{"compound": "Pd₂AgGa₈", "space_group": "C2/m", "method": "r²SCAN", "states at the Fermi level [per eV per atom]": 0.28}
{"compound": "Y₂Rh₂Sn", "space_group": "C2/c", "method": "r²SCAN", "volume [Å³/atom]": 21.3}
{"compound": "BiMnIn₂S₆", "space_group": "P2₁/m", "method": "r²SCAN", "mean spins with what they induce (Mn) [μB]": 3.78}
{"compound": "SrLa₃NiCoO₈", "space_group": "Pm", "method": "r²SCAN+U", "energy of formation [eV/atom]": -2.89}
{"compound": "Ca2Zn3GaAl4", "space_group": "P-4m2", "method": "r²SCAN", "volume [Å³/atom]": 19.3}
{"compound": "Bi₁₀Mo₃O₂₄", "space_group": "C2", "method": "r²SCAN", "electron mass (along c) [m_e]": 2.7, "electron mass (along b) [m_e]": 4.2, "electron mass (normal to the bc plane) [m_e]": 6.4}
{"compound": "BaSnS3", "space_group": "Pnma", "method": "r²SCAN+rVV10", "elastic constant (C11) [GPa]": 77.9, "elastic constant (C12) [GPa]": 36.1, "elastic constant (C13) [GPa]": 44.7, "elastic constant (C22) [GPa]": 104, "elastic constant (C23) [GPa]": 35.8, "elastic constant (C33) [GPa]": 88.6}
{"compound": "C15 Au₂Pb", "method": "r²SCAN", "interband ε2 (0.5 eV)": 75, "interband ε2 (0.75 eV)": 99, "interband ε2 (1 eV)": 91, "interband ε2 (1.25 eV)": 44, "interband ε2 (1.5 eV)": 26, "interband ε2 (2 eV)": 19}
{"compound": "Pd₄SnSb", "space_group": "C2/m", "method": "r²SCAN", "reflectance (450 nm) [%]": 49, "reflectance (550 nm) [%]": 53, "reflectance (633 nm) [%]": 58, "reflectance (650 nm) [%]": 58}
{"compound": "C₆H₁₄N₈O₂", "space_group": "C2/c", "method": "r²SCAN+rVV10", "mean Bader basin volume (C) [Å³]": 7.7, "mean Bader basin volume (H) [Å³]": 4.5, "mean Bader basin volume (O) [Å³]": 19.6, "mean Bader basin volume (N) [Å³]": 13.5}
{"compound": "Sc₂Co₃Ni", "space_group": "P6₃/mmc", "method": "r²SCAN", "volume [Å³/atom]": 13.7}
{"compound": "LaPtCuAl₅", "space_group": "Imm2", "method": "r²SCAN", "absorption of a small sphere in water (400 to 700 nm) [μm²/μm³]": 12, "absorption of a small sphere in water (700 to 1350 nm) [μm²/μm³]": 4.7}
{"compound": "Ni₇SiAs₂P₂", "space_group": "I4/mmm", "method": "r²SCAN", "width of hyperbolic range [eV]": 0.25, "mean interband ε2 from 800 to 2500 nm": 45}
{"compound": "Cs₃RbK₄Br₈", "space_group": "R3̄m", "method": "r²SCAN+rVV10", "energy of formation [eV/atom]": -1.98}
{"compound": "Nb₄Ga₂N", "space_group": "Pbam", "method": "r²SCAN", "permittivity at 633 nm (ε1)": 7.8, "permittivity at 633 nm (ε2)": 25}
{"compound": "Sc₃RuAl₃Sn₂", "space_group": "P6̄2m", "method": "r²SCAN", "colour CIELAB (L*)": 73, "colour CIELAB (a*)": 0.00, "colour CIELAB (b*)": -7, "colour CIELAB (C*)": 7}
{"compound": "Hf₄Fe₃Rh", "space_group": "Pmmm", "method": "r²SCAN", "energy of formation [eV/atom]": -0.34}
{"compound": "Ca4Zn2Ga", "space_group": "R-3m", "method": "r²SCAN", "reflectance (450 nm) [%]": 56, "reflectance (550 nm) [%]": 58, "reflectance (633 nm) [%]": 68, "reflectance (650 nm) [%]": 71}
{"compound": "Ag₃GeP₇", "space_group": "P2₁/m", "method": "r²SCAN shifted to the HSE06 gap", "refractive index at long wavelengths": 3.71, "electronic permittivity": 13.7, "refractive index at 589 nm": 4.74, "birefringence at long wavelengths": 0.187, "birefringence at 589 nm": 0.783, "onset of direct absorption at 1 per μm [eV]": 1.40}
{"compound": "Li₂S₂O₆·2H₂O", "space_group": "Pnma", "method": "r²SCAN+rVV10", "calculated band gap [eV]": 6.30}
{"compound": "C₁₃H₁₄BrNO₄", "space_group": "C2", "method": "r²SCAN+rVV10", "quadrupole coupling size (Br) [MHz]": 551, "highest NQR line (Br) [MHz]": 276}
{"compound": "gamma′-WCo₃", "method": "r²SCAN", "wavelength (dip in reflectance) [nm]": 400, "reflectance (dip in reflectance) [%]": 63}
{"compound": "CaMgAg₄Zn₂", "space_group": "R3̄m", "method": "r²SCAN", "mean Bader basin volume (Ca) [Å³]": 13.7, "mean Bader basin volume (Mg) [Å³]": 5.9, "mean Bader basin volume (Ag) [Å³]": 23.8, "mean Bader basin volume (Zn) [Å³]": 17.2}
{"compound": "Mg₁₄HfNb", "space_group": "Amm2", "method": "r²SCAN", "nearest neighbours (Mg–Mg) [Å]": 3.02, "nearest neighbours (Mg–Nb) [Å]": 3.02, "nearest neighbours (Hf–Nb) [Å]": 3.05}